* an O vacancy near the interface of amorphous HfO2 on amorphous In3GaZn2O8, 4.4 Å into the amorphous HfO2 from interface 1, at a site bonded to 3 Hf: HSE (remark: one site in one model; this method missed its lab check) isotropic Hf-177 hyperfine coupling of the atom with the most spin (charge state +1) 205.6 MHz
* H interstitial near the amorphous HfO₂/amorphous Al₂O₃ interface, depth of 2.3 Å in amorphous HfO₂ from interface 2, 1 O neighbor(s) in charge state +1, 2 Hf neighbor(s) in charge state -1: HSE (remark: one site in one model; the H stays a proton, with its electrons on the stack's own atoms; this method missed its lab check) isotropic Hf-177 hyperfine coupling of the atom with the most spin (charge state 0) 549.2 MHz
* vacant O site near the interface of (001)-oriented monoclinic HfO₂ on amorphous SiO₂, 0.7 Å into monoclinic HfO₂ from interface 1, site bonded to 2 Hf: HSE (remark: one site in one model; this method missed its lab check) isotropic Hf-177 hyperfine coupling of the atom with the most spin (charge state +1) 333.8 MHz